r2SCAN+rVV10 run on AlCl3 adsorbate on a distorted, bare cubic TaN(100) slab, not dissociated, surface concentration 0.65E14 cm-2 (remark: the thin slab distorts; the surface is metastable, as it has a lower form) finished: closest bonding distance of adsorbate Cl to surface Ta = 2.65 Å, closest bonding distance of adsorbate Al to surface N = 1.83 Å, largest Al-Cl bond length change, adsorbed minus free molecule = 0.139 Å